First-principles data

Q: What does PBE0 give for rock-salt BrLi (at the r2SCAN geometry)?
A: The theoretical bandgap is 6.9 eV.
Experiment gives it a band gap of 7.95 eV (NaCl structure).